{"formula": "LaSc₃", "sg": "P6̄m2", "xc": "LDA", "remark": "doubtful: it includes the strain energy of another functional's geometry", "enthalpy of formation [eV/atom]": 0.11}
{"formula": "Cl₅Cs₂NbO", "sg": "I4mm", "xc": "LDA", "remark": "doubtful: it includes the strain energy of another functional's geometry", "enthalpy of formation [eV/atom]": -2.07}
{"formula": "As₂Ca₂CsK", "sg": "P4mm", "xc": "r²SCAN", "enthalpy of formation [eV/atom]": -1.04}
{"formula": "C₂TiV₂", "sg": "R3̄m", "xc": "TM", "enthalpy of formation [eV/atom]": -0.72}
{"formula": "Cu3Sb", "sg": "P63/mmc", "measured": "Cu3Sb (phase not stated): formation enthalpy = -2.5 kcal/mol (298 K)", "xc": "r²SCAN", "enthalpy of formation [eV/atom]": 0.09}
{"formula": "clinopyroxene magnesium metagermanate", "sg": "C2/c", "measured": "MgGeO3 (phase not stated): formation enthalpy = -1208.3 kJ/mol (298 K)", "xc": "r²SCAN", "enthalpy of formation [eV/atom]": -2.35}
{"formula": "Mn₅Si", "sg": "R32", "xc": "r²SCAN", "remark": "doubtful", "enthalpy of formation [eV/atom]": -0.02}
{"formula": "N₂TaTi", "sg": "Pmmn", "xc": "r²SCAN", "enthalpy of formation [eV/atom]": -1.55}
{"formula": "CsLi₂P", "sg": "Pmmn", "xc": "PET-OMat-S (machine-learned potential)", "enthalpy of formation [eV/atom]": -0.55}
{"formula": "MgHg2Cd2S5", "sg": "Imm2", "xc": "LDA", "remark": "doubtful: it includes the strain energy of another functional's geometry", "enthalpy of formation [eV/atom]": -0.65}
{"formula": "Cu3PtGa4", "sg": "P4/mmm", "xc": "HSE06", "enthalpy of formation [eV/atom]": -0.17}
{"formula": "B₂Bi₅Ga₂In", "sg": "R3m", "xc": "r²SCAN", "enthalpy of formation [eV/atom]": 0.44}
{"formula": "AsHMgSr", "sg": "P3m1", "xc": "revTPSS", "enthalpy of formation [eV/atom]": -0.88}
{"formula": "AsGaHRb", "sg": "P3m1", "xc": "HSE06", "enthalpy of formation [eV/atom]": -0.44}
{"formula": "PtNiGeSi", "sg": "Pmm2", "xc": "SOGGA", "enthalpy of formation [eV/atom]": -0.46}
{"formula": "Zn5Ag3Al4", "sg": "Cm", "xc": "SevenNet-l3i5 (machine-learned potential)", "enthalpy of formation [eV/atom]": -0.04}